Calculated properties

Crystal & Symmetry & Case & Theory & Remark & Work function Φ [eV] & observed \\
\hline
V3Mo2 & R-3m & (11-20) surface, 4.2 Å film & HSE & - & 4.53 & - \\
(100) HfMn$_{2}$P$_{2}$ surface & I4/mmm & thickness t = 7.6 Å & DFT-LDA & doubtful & 4.70 & - \\
(001) Ir$_{2}$Pt surface & Cmcm & thickness t = 9.6 Å & GGA-PBEsol & - & 5.72 & - \\
TaAl$_{6}$ & - & (101)-oriented film, film thickness ~8 Å, {771}-oriented with respect to the parent cubic axes & r²SCAN & - & 3.99 & - \\
(010) Ti$_{3}$AuAl$_{2}$ surface & Cmmm & thickness t = 11.7 Å & MS-PBEl & - & 3.98 & - \\
Ni3P & Cmcm & (001) surface, 9.9 Å film & HISS & - & 4.36 & - \\
(010) Zr$_{2}$ZnAl surface & Amm2 & thickness t = 6.7 Å & HSE12s & - & 3.35 & - \\
(100) HfCrSi surface & Pnma & thickness t = 13.3 Å & r²SCAN & doubtful & 3.39 & - \\
(101) MgZr$_{3}$Co$_{2}$ surface & P4/mmm & thickness t = 8.8 Å & r²SCAN & doubtful & 3.89 & - \\
(111) Mg$_{3}$Ga surface & Pm-3m & thickness t = 5.0 Å & HSE & - & 3.98 & - \\
BaRh$_{2}$GeP & - & (100)-oriented film, thickness t ≈ 8 Å & r²SCAN & - & 3.90 & - \\
(100) SrAu$_{2}$Zn$_{2}$ surface & I4/mmm & thickness t = 4.2 Å & PBEsol+D3(BJ) & doubtful: the k-mesh, or the interpolation on it, may be too coarse & 3.54 & - \\
(001) CaPd$_{2}$Sn surface & Pmmn & thickness t = 10.6 Å & r2SCAN+D3(BJ) & - & 2.90 & - \\
(101) rutile VO$_{2}$ surface & - & thickness t = 9.5 Å & GGA-PBEsol & - & 4.95 & VO2 (P21/c): work function 4.81 eV \\
Hf3SiN & Cmcm & (110) surface, 12.9 Å film & r2SCAN+SOC & - & 3.71 & - \\
(11-20) LaPdCuGa surface & R3m & thickness t = 6.5 Å & HSE12s & - & 3.41 & - \\
SrScP & - & (100)-oriented film, film thickness ~10 Å, plane indexed on the ordered lattice, Zr replacing the outermost Sc atoms & optB88-vdW & - & 3.46 & - \\
(101) Pt$_{2}$Ag$_{3}$ surface & I4/mmm & thickness t = 11.0 Å & r2SCAN+SOC & - & 4.67 & - \\
Mg2PdBi & P4/mmm & (110) surface, 9.3 Å film & r2SCAN+SOC & - & 3.96 & - \\
(110) La$_{2}$RhSn$_{4}$ surface & Amm2 & thickness t = 8.1 Å & BEEF-vdW & - & 3.74 & - \\
(110) V$_{5}$RhPt$_{4}$ surface & P4/mmm & thickness t = 5.7 Å & optB88-vdW & - & 4.93 & - \\
(11-20) CoCuSnBi surface & P3m1 & thickness t = 6.1 Å & r²SCAN & - & 4.36 & - \\
(110) Sc$_{4}$PdIn$_{3}$ surface & P4/mmm & thickness t = 11.6 Å & GAM & - & 3.64 & - \\
(100) Nb$_{6}$VPd surface & I4/mmm & thickness t = 6.9 Å & SG4 & - & 4.36 & - \\
(001) BaCa$_{2}$Sn surface & Cmcm & thickness t = 13.5 Å & HSE & - & 2.42 & - \\
MgCu$_{4}$P$_{2}$ & - & (001)-oriented film, roughly 9 angstroms thick, using the ordered phase's crystallographic axes & HISS & doubtful: this k-mesh is coarse for a metal & 5.23 & - \\
(010) Mn$_{2}$Fe$_{2}$Co surface & Fmmm & thickness t = 5.9 Å & HSE & doubtful & 4.55 & - \\
(10-11) IrRhPd surface & P-3m1 & thickness t = 9.2 Å & GGA-PBEsol & - & 5.29 & - \\
LaPdSn & P-62m & (10-10) surface, 6.6 Å film & HISS & - & 2.74 & - \\
(110) Sc$_{4}$ZrAg$_{5}$ surface & P4/mmm & thickness t = 9.5 Å & HSE & - & 3.66 & - \\
(101) Ti$_{3}$GaN surface & P4/mbm & thickness t = 13.5 Å & GGA-PBEsol & - & 3.42 & - \\
(100) TiMnSb surface & P4/nmm & thickness t = 6.1 Å & r²SCAN & doubtful & 4.08 & - \\